Calculated properties

zinc blende GaSb, +2.4% shear strain between [001] and [110] by PBEsol => total energy per atom referenced to zero strain 1.840 meV atom⁻¹, shearing stress (τ) 0.905 GPa
tetragonal AgEuSeF (space group P4/nmm, tetragonal), +3% uniaxial strain along [110] by PET-OMat-S (machine-learned potential) => total energy per atom referenced to zero strain 3.308 meV atom⁻¹, σ (uniaxial, tension positive) 1.669 GPa
fcc Au, +1.5% biaxial strain in the (111) plane by r2SCAN+rVV10 (remark: doubtful) => total energy per atom referenced to zero strain 1.346 meV atom⁻¹
tetragonal BeZnS2 (beryllium zinc sulfide) (space group P-4m2, tetragonal), +3% uniaxial strain along [001] by LAK => total energy per atom referenced to zero strain 4.279 meV atom⁻¹, σ (uniaxial, tension positive) 2.959 GPa